Calculated properties

InGaBi2 (I-42d), (110) surface, sites: 1 by RPA, on RPBE's structures (remark: relaxed again to a volume 9% larger than its try's) → hydrogen adsorption energy in the random phase approximation 0.62 eV
TiRu7O16 (#71), (001) face by RPA, on RPBE's structures → hydrogen adsorption energy in the random phase approximation -1.37 eV
La2RhSi (Amm2), (001) surface by RPA, on RPBE's structures → hydrogen adsorption energy in the random phase approximation -0.76 eV
Y4InTe3 (#221), (100) face, sites: 1 by RPA, on RPBE's structures → hydrogen adsorption energy in the random phase approximation 0.00 eV
Pd7TlGe2 (C2/m), (100) surface, sites: 2 by RPA, on RPBE's structures → hydrogen adsorption energy in the random phase approximation -0.39 eV, CO adsorption energy E_ads calculated within the random-phase approximation (RPA) -0.96 eV, RPA adsorption energy of H relative to that of CO 0.57 eV
Ni3InGa2 (#191), (0001) face, sites: 1 by RPA, on RPBE's structures → hydrogen adsorption energy in the random phase approximation -0.68 eV
half-Heusler HfCoBi (#216), (110) face, sites: 1 by the study of adsorption in the RPA (on RPBE's orbitals and r2SCAN's structures) → hydrogen adsorption energy in the random phase approximation -1.11 eV, OH adsorption energy E_ads calculated within the random-phase approximation (RPA) -1.84 eV, RPA adsorption energy of H relative to that of OH 0.73 eV
Pd3AuSn2 (P-3m1), (11-20) surface by RPA, on RPBE's structures → hydrogen adsorption energy in the random phase approximation -0.13 eV